Simulation summary

dissociation of aqueous [CrO₂(O₂)(H₂O)] into H⁺ and [CrO₂(O₂)(OH)]⁻, ligand, in any protonation state: peroxide by ωB97M-V/SMD//B3LYP-D4 with 12 explicit outer waters (remark: this method missed its lab check; the method's mean absolute error on like measurements is 1.6 log units) → dissociation constant (pKa, 25 °C) 2.0, standard Gibbs free energy of reaction at 25 °C 11.4 kJ/mol
two-atom system of uncharged Sn and Cs in free space, lowest-lying state found, measured from the free-atom dissociation limit by scalar-relativistic CCSD(T) (remark: not checked against measurements) → pair potential V(r) at r = 2.8 Å -0.389 eV, pair potential V(r) at r = 3 Å -1.000 eV
amorphous gallium-zinc oxide (1:5 Ga:Zn), O atom (bonded to 1 Ga and 2 Zn; 2.64 Å from the defect) at interstitial H (charge -1; as H on metal; nearest metals Zn at 1.6 Å, Zn at 1.8 Å, Zn at 2.6 Å, Ga at 2.9 Å and Zn at 3.2 Å) by LAK on r2SCAN geometries (remark: such values missed their lab check; a learned potential made the glass; usually not the lowest form at this charge) → ¹⁷O QCC (C_Q) 4.31 MHz
F in place of O in the a-Al₂O₃ stack between TaN(001) electrodes, with an added 4.8 O/nm², 2.1 Å from the outermost electrode layer at interface 1, site with 2 Al + 1 Ta nearest neighbours, areal density 8.0×10¹³ cm⁻² by DFT (PBEsol) (remark: one site in one model; not checked against measurements) → E_f at the electrode's E_F (F₂ and O₂ molecule references) -0.10 eV
AlMeCl2 adsorbed on bare Mo(110), 0.89 intact molecules per nm² by rev-vdW-DF2 (remark: at best metastable, as a reacted form is lower in r2SCAN+rVV10) → shortest Al-Mo bond length between adsorbate and surface 2.63 Å
Cu₂YLiP₂ (space group P3̄m1), relaxed using the r2SCAN functional by HSE06 + Boltzmann transport with a constant mean free path (remark: not checked against measurements; its Fermi surface is small, so slight doping could change this greatly) → three-axis average of the transverse orbital MR at a field-mean free path product of 100 T nm 3.1 %, three-axis average of the transverse orbital MR at a field-mean free path product of 1000 T nm 170 %, orbital LMR at B × MFP = 100 T nm (mean of three axes) 1.2 %, orbital LMR at B × MFP = 1000 T nm (mean of three axes) 30 %
gaseous CFClBr, name: bromochlorofluoromethyl radical by ωB97M-V//ωB97X-D3(BJ) → C 2p character of the excess-electron orbital in the relaxed anion 32 %, Br 4p character of the excess-electron orbital in the relaxed anion 23 %, C 2s character of the excess-electron orbital in the relaxed anion 22 %, Cl 3p character of the excess-electron orbital in the relaxed anion 14 %, F 2p character of the excess-electron orbital in the relaxed anion 7 %, root-mean-square (RMS) radius of the orbital occupied by the extra electron in the geometry-optimized anion 1.8 Å
a-In–Ga–Zn–O with cation ratio In:Ga:Zn = 4:2:3, Zn atom (neighbours O at 1.99, 2.00 and 2.02 Å; H at 1.57 Å; nearest metal In at 3.06 Å; 1.57 Å from the defect) at interstitial H (charge -1; as H on metal; nearest metals Zn at 1.6 Å, In at 2.1 Å, In at 2.9 Å, In at 3.0 Å and In at 3.1 Å) by HSE06 ΔSCF on r2SCAN geometries (remark: not checked against measurements; a learned potential made the glass; usually not the lowest form at this charge; without the cell's charged background, about 0.2 eV higher per unit of positive charge) → core-electron binding energy shift ΔCEBE of Zn 2p from the Zn mean in the defect-free film 0.07 eV
wurtzite ZnO with 8.33% Li and 8.33% In on the cation sublattice, unstressed, disorder represented by a single Zn₄₀Li₄In₄O₄₈ quasirandom cell by r2SCAN+rVV10 → effective number of nearest neighbors of O 4.0, average bond length of O 1.977 Å
SiI₃N(C(CH₃)(NCH(CH₃)₂))(CH(CH₃)₂)* decomposition to SiI₃* and iPr-amd* on NiSi(111) with Ni/Si termination, iPr-amd: N,N'-diisopropylacetamidinate by optB88-vdW//rev-vdW-DF2 (remark: the same calculation in rev-vdW-DF2 missed its lab check; a lower, chelated state may have been missed; only an estimate, as no saddle converged; the top lies below the separated reactants or products) → energy barrier for the surface reaction from the adsorbed initial state -0.06 eV
an isolated pair of neutral Rh and Au atoms, lowest electronic state found by scalar-relativistic r2SCAN → energy of the next electron configuration found above the lowest at 0.4 Å separation 0.92 eV, energy of the next electron configuration found above the lowest at 0.45 Å separation 0.14 eV, energy of the next electron configuration found above the lowest at 0.5 Å separation 0.73 eV, energy of the next electron configuration found above the lowest at 0.6 Å separation 0.50 eV, energy of the next electron configuration found above the lowest at 0.7 Å separation 0.16 eV, energy of the next electron configuration found above the lowest at 0.8 Å separation 0.31 eV
freestanding (110)-oriented film of rocksalt MgO (Fm-3m, 9 cation layers thick), adsorbate-free by r2SCAN+rVV10 (remark: not checked against measurements; the k-mesh can miss a band edge) → IP (average of both sides) 4.86 eV, depth of the conduction band minimum below the vacuum level, averaged over both faces 2.21 eV, computed band gap (counting any surface states) 2.65 eV
a free-standing (111) film of 5 cation layers cut from polar orthorhombic (Pca21) HfO2, polar axis c, with 1 × (F⁻ added on the positive face and H⁺ added on the negative face) per 45 Å² cell by r2SCAN+rVV10 (remark: not checked against measurements; sensitive to the arrangement of H) → vacuum level difference between the polar faces (positive minus negative) 1.43 eV, change in ionization potential relative to the bare film (from the bulk VBM, averaged over both surfaces) -0.17 eV
a-Al₂O₃ functionalized with OH at 7.2 groups/nm², surface Al atom (bonded to 6 O; 3.5 Å below the adsorbate-free surface's top heavy atom) beside intact adsorbed CH2, surface coverage 0.90 nm⁻² by r2SCAN+rVV10 (remark: one small patch, and a learned potential made the glass; the surface is metastable, as it has a lower form; at best metastable, as a reacted form is lower; a bond of the surface opens) → smallest bond length d(Al–O) 1.77 Å, longest Al–O bond 2.19 Å
phosphorus at the coincidence-lattice interface between Mo(110) and the Si-terminated (111) face of cubic 3C-SiC, solute coverage 1 atom per 0.84 nm², 6:5 coincidence cell, 19.5° rotation, SiC strained 2.3% and 0.2% by RPBE (remark: the same calculation in r2SCAN missed its lab check; an idealized interface, with no sites tried inside the SiC; includes a transfer of charge that parted faces wouldn't have) → Rice-Wang ΔW_sep per solute, solute retained on the cleaved SiC surface (< 0 embrittling) -1.11 eV
(110)-oriented silicon in which every top surface atom carries one H atom, etch step (*Si)(*SiH)2SiH + H2(g) → (*Si)(*SiH)SiH2 + *SiH2 (H2 breaking the Si-Si chain bond), in-plane cell area of 1.25 nm² by transition-state theory on r2SCAN+rVV10 (remark: this method missed its lab check on barriers) → log10 of the rate of passage through the TS in s⁻¹ per free site from the gas-phase reactant at 1 Torr and 25 °C -43.7, log10 of the rate of passage through the TS in s⁻¹ per free site from the gas-phase reactant at 1 Torr and 250 °C -23.1, log10 of the rate of passage through the TS in s⁻¹ per free site from the gas-phase reactant at 1 Torr and 600 °C -12.1
monoanion [Sb(H₂SiO₄)(OH)₂(H₂O)]⁻ in water solution, seesaw, singlet, ligand bound by 1 O, protonated at O ×2; ligand, in any protonation state: silicate by B3LYP-D4/C-PCM with 12 explicit outer waters → average distance from antimony to the oxygen donor atoms of the ligand 1.999 Å, average Sb–OH bond length 2.026 Å, mean Sb–O(water) bond distance 2.883 Å, number of solute–H···OH₂ hydrogen bonds to the outer waters 5, number of HOH···solute hydrogen bonds from the outer waters 6
+3.0% biaxially strained clean GaN(101̄0), neutral Mg atom on Ga's site, surface supercell of 1.40 nm² by r2SCAN+rVV10 (remark: a carrier lies partly on the slab's underside; its electronic state is in doubt) → mean bond length ⟨d(Mg–host)⟩ for Mg at a site in the 6th atomic layer 2.07 Å
Pd diffusion along the Σ9 (221)[1-10] symmetric tilt grain boundary in fcc Au by r2SCAN meta-GGA (remark: this method missed its lab check) → total activation energy for diffusion along [11̄0] 1.10 eV, total activation energy for diffusion along [114̄] 1.10 eV
aqueous conversion of [As(HO2)3(OH)3]⁻ (octahedral, singlet, ligand bound by 3 O, protonated at O ×3) to [AsO(HO2)3(OH)]⁻ (trigonal bipyramidal, singlet, ligand bound by 3 O, protonated at O ×3), balanced by liquid water; ligand, in any protonation state: peroxide by ωB97M-V/SMD//B3LYP-D4 with no outer waters (remark: not checked against measurements) → ΔG⦵ at 25 °C 6.9 kJ/mol
H₂O₂-induced oxidation in water of the Ga–Sb linkage in a GaCl₂(H₂O)–SbH₂ cluster representing GaSb, stepwise oxidation mechanism, 3 additional explicit waters, etchant concentration 1 mol/L by LC-ωPBE-D3(BJ)/SMD//B3LYP-D4 (remark: this method missed its lab check; the change with temperature is unreliable; B3LYP-D4 and ωB97M-V disagree, so the saddle may be misplaced; the metal has fewer neighbors than in many solids, so may react far more easily than its film; the metal may hold too few waters; ωB97M-V's barriers on metals are below measured ones) → log10 of the reaction rate per bond in 1/s from the Eyring equation at 80 °C with 1 M etchant -7.2
bare Ru(0001), C atom (in C4H12N2Si; bonded to 3 H and N; one of 4 alike) of reacted SiH2(NMe2)2 (split into C4H13N2Si (on Ru) and H (on Ru)), coverage 0.99 per nm² by PBEsol ΔSCF on r2SCAN+rVV10 geometries (remark: not checked against measurements; other products may be lower; the hole is probably overscreened in this small cell; a charge-transfer final state, so the main line may lie higher) → core-level C 1s binding-energy shift (relative to C bonded to 3 H and N in gaseous SiH2(NMe2)2, after adding the adsorbate-free surface's work function) -0.44 eV
amorphous In-Ga oxide (In:Ga = 1:5), O atom (neighbours Ga at 1.88 Å (which has 4 O), Ga at 1.92 Å (3 O), Ga at 1.96 Å (5 O); 2.39 Å from the defect) at an O vacancy (charge +1; the missing O was bonded to 1 In and 2 Ga; nearest metals Ga at 1.5 Å, Ga at 2.5 Å, In at 2.6 Å, In at 3.4 Å and Ga at 3.6 Å) by HSE06 on r2SCAN geometries (remark: a learned potential made the glass; this form is never the stable one in HSE06) → local s spin magnetization inside the PAW sphere 0.010 electrons, p-orbital spin population in the atom's PAW sphere 0.051 electrons
Ta₃N₅ (amorphous), reaction Ta-N + H2O → Ta-OH + H-N of one molecule with one Ta-N bond, one bond selected for low E_TS, r = 2.06 Å, CN(attacked Ta) = 6 N, CN(leaving N) = 3 Ta, θ(Ta–N–Ta) = 103° and 119° relative to the bond by PBE0-D3(BJ) on r2SCAN+rVV10 geometries (remark: a learned potential made the glass; the attacked bond doesn't fully break) → computed transition-state band gap at Γ 3.04 eV, computed Γ-point band gap of the product supercell 3.05 eV
cristobalite-like GeSe2 (space group I-42d), interstitial P by DD-RSH-CAM → nearest-neighbour P–Se distance, charge state +1 2.20 Å, nearest-neighbour P–Se distance, charge state 0 2.16 Å, nearest-neighbour P–Se distance, charge state -1 2.21 Å
clean TiN(100) surface, ordered monolayer of the phosphonic acid C11H25O3P (R-PO(OH)2 → RPO3H* + ½ H2, R = undecyl) by rev-vdW-DF2 (remark: not checked against measurements; a small difference, which magnifies errors) → energy change per molecule added on taking the packing density from 3.20 to 3.74 per nm² (negative if energy is released) -4.2 eV, energy change per molecule added on taking the packing density from 3.74 to 4.48 per nm² (negative if energy is released) -4.1 eV
gas-phase dissociative electron attachment e⁻ + PMe2(iPr) → PMe(iPr) + CH3⁻ by B2GP-PLYP-D3(BJ)//ωB97X-D3(BJ) (remark: not checked against measurements) → thermochemical onset at 0 K 3.10 eV
gas-phase reaction RuO2 → RuO + O by PBE0-D3(BJ) (remark: not checked against measurements; spin-orbit coupling is treated only roughly) → bond dissociation enthalpy at 298 K 489.6 kJ/mol, ΔrS(298 K, 1 bar) 133 J/(mol K)
the gas-phase reaction CH3N(CH3)CHCH2 → CH3NCHCH2 + CH3 by rev-vdW-DF2//PBE0-D3(BJ) → enthalpy of reaction at 298 K 283.5 kJ/mol
wurtzite Al₀.₈₆Sc₀.₁₄N(0001) thin-film capacitor with its top and bottom Mo(111) electrodes shorted together, 8 cation planes thick, ordered alloy with zigzag chains of the rarer cation, bcc Mo strained to fit the film, abrupt single-domain model, at the interface that the polarization points away from by r2SCAN+rVV10 (remark: not checked against measurements; the electrode is strained by up to 5.8%) → areal number density of film N to electrode Mo contacts 16.4 per nm², minimum distance between N in the film and Mo in the electrode 2.01 Å, mean interfacial bond length between film N and electrode Mo 2.35 Å, areal number density of film Al to electrode Mo contacts 14.8 per nm², minimum distance between Al in the film and Mo in the electrode 2.66 Å, mean interfacial bond length between film Al and electrode Mo 3.01 Å
gas-phase reaction InMe3(OH2) → InMe3 + H2O by a collision-limit estimate on r2SCAN-D4//PBE0-D3(BJ) (remark: not checked against measurements) → upper-limit estimate of log10(k_∞ / s⁻¹) at T = 200 °C 11.8, upper-limit estimate of log10(k_∞ / s⁻¹) at T = 300 °C 12.6, upper-limit estimate of log10(k_∞ / s⁻¹) at T = 400 °C 13.1
a-InGaZnO₄ cooled at a rate of 270 × 10¹² K/s, O atom (bonded to 1 In, 1 Ga and 1 Zn at 1.85 to 2.03 Å), defect-free, melt-quenched sample 1 by LAK on r2SCAN geometries (remark: such values missed their lab check; a learned potential made the glass) → ¹⁷O QCC (C_Q) 3.90 MHz